Computed values

Within r2SCAN+U shifted to the HSE06 gap, ScFeMgO$_{4}$ (space group No. 74) is found to have a threshold energy for direct absorption of 1 per micrometer of 4.38 eV, a theoretical offset of the absorption onset above the band gap of 0.14 eV, a threshold energy for direct absorption of 10 per micrometer of 4.65 eV, a direct contribution to the absorption coefficient at 589 nm of 0.00 per μm and a photovoltaic efficiency limit of a 0.5 μm film from direct optical transitions of 0.0 %.